{"formula": "MoAu8", "sg": "I4/mmm", "xc": "MACE-MPA-0 (machine-learned potential)", "remark": "doubtful: it relaxed to a cell whose proportions differ from the given one's by over 8%", "E_form [eV per atom]": 0.16}
{"formula": "Sn2Hg2SeTe3", "sg": "R-3m", "xc": "DFT-r2SCAN", "E_form [eV per atom]": -0.17}
{"formula": "CuMoSe4", "sg": "P-1", "xc": "DFT-PBEsol", "E_form [eV per atom]": -0.22}
{"formula": "Hf3TiS6Se2", "sg": "C2/m", "xc": "rev-vdW-DF2", "E_form [eV per atom]": -1.55}
{"formula": "Sr3Mg2Ag2As4", "sg": "P-3m1", "xc": "rSCAN", "E_form [eV per atom]": -1.02}
{"formula": "Pd5ZnAl2", "sg": "Cmmm", "xc": "DFT-HSE06", "remark": "doubtful: it includes the strain energy of another functional's geometry", "E_form [eV per atom]": -0.90}
{"formula": "PdS2Br6", "sg": "P-1", "xc": "SevenNet-0+D3(BJ) (machine-learned potential)", "E_form [eV per atom]": -0.41}
{"formula": "Co5Si", "sg": "P-62m", "xc": "RPA@PBEsol", "remark": "doubtful: it includes the strain energy of another functional's geometry", "E_form [eV per atom]": -0.09}
{"formula": "Ir2ZnAl", "sg": "Pm-3m", "xc": "DFT-PBEsol", "E_form [eV per atom]": -0.58}
{"formula": "TiFe4Ir", "sg": "F-43m", "xc": "MACE-MPA-0 (machine-learned potential)", "E_form [eV per atom]": -0.21}
{"formula": "Ag4Cd5Al", "sg": "P4/mmm", "xc": "MACE-MPA-0 (machine-learned potential)", "E_form [eV per atom]": -0.02}
{"formula": "Ge2MgS2Te", "sg": "P-3m1", "xc": "DFT-PBEsol", "E_form [eV per atom]": -0.53}